Computed values

Crystal; Symmetry; Case; Functional; Conduction band minimum below the vacuum level [eV]
Ca6O8Ru; #225; (210)-oriented surface, O-terminated, with Ca4O2 beneath, from the bulk band edges; DFT-r2SCAN; 1.76
AgAlSe4Zn2; #121; (110)-oriented surface, Se-terminated, with 2 Zn beneath, from the bulk band edges; DFT-r2SCAN; 4.35